Simulation summary

orthorhombic Ir₂MgRhSn₂Y₃ (space group Amm2, orthorhombic) by DFT-r2SCAN → mean atomic volume 21 Å³/atom